| crystal | system | functional | remark | Hirshfeld magnetic moment of Co [μB] | spin moment of the whole cell (N↑ − N↓) [μB] |
|---|---|---|---|---|---|
| single Co atom on freestanding pristine monolayer 1T-HfSe2 | at its adsorption site | r2SCAN+rVV10 | the spin state depends on the k-mesh | 1.86 | 3 |